Simulation summary

iPrOH adsorbed on bare amorphous InGaZnO4, coverage 0.86 per nm², intact; ωB97M-V//r2SCAN+rVV10 (remark: not checked against measurements; one small patch, and a learned potential made the glass); adsorbate binding energy E_b (more negative = stronger binding) -1.79 eV
CH4 on amorphous Si3N4 (4.3 NH2 and 4.3 NH per nm²), coverage 0.86 per nm², intact; r2SCAN+rVV10 (remark: not checked against measurements; one small patch, and a learned potential made the glass; the surface is metastable, as it has a lower form); adsorbate binding energy E_b (more negative = stronger binding) -0.20 eV
SiMe3(OH) adsorbed on Si0.5Ge0.5(100)-(2×1), with one H on each dimer atom, coverage 0.82 per nm², intact; rev-vdW-DF2//r2SCAN+rVV10 (remark: not checked against measurements; one random arrangement of the alloy); adsorbate binding energy E_b (more negative = stronger binding) -0.37 eV
TiCl4 on the fluorinated rutile TiO2(110) surface carrying 5.2 terminal and 5.2 bridging F atoms per nm², coverage 0.87 per nm², intact; RPBE-D3//r2SCAN+rVV10 (remark: not checked against measurements; depends on the slab's thickness; the surface is metastable, as it has a lower form); adsorbate binding energy E_b (more negative = stronger binding) -0.36 eV